Computed values

When PbBiPd14As4 in Cmmm is calculated with DFT (r2SCAN) (remark: doubtful: the cells may differ in a second way, such as a distortion that only some of them made, so their differences needn't come from the stated change), the alloy formation enthalpy from the I4/mmm parent compounds Pd7BiAs2 and Pd7PbAs2 is 1.025 meV/atom.